monoclinic hafnium oxide (P21/c, #14), nearest-neighbor H_i–N_O pair, 3-fold Hf-coordinated O site, mean distance 2.08 Å, total magnetic moment 1 μB for q = +1 and 0 μB for q = 0
functional: HISS
remark: one charge is never the lowest (negative U); such barriers missed their lab check, and real ones can be far lower
classical electron-capture energy barrier from the crossing of the configuration-coordinate curves, initial charge +1: 1.91 eV
Marcus barrier height for electron trapping at the defect with charge +1: 2.08 eV